Computed values

| compound | case | functional | remark | ΔZPE of reaction (separated reactants → separated products) [eV] |
|---|---|---|---|---|
| hydroxylated hexagonal La2O3(0001), with 10.0 OH per nm² | etch step *La + *OH + HBr(g) → *La-Br + H2O(g) (HBr turning OH into H2O), 1.20 nm² cell | r2SCAN+rVV10 | the surface has many forms, and lower ones may exist; the surface is metastable, as it has a lower form | 0.07 |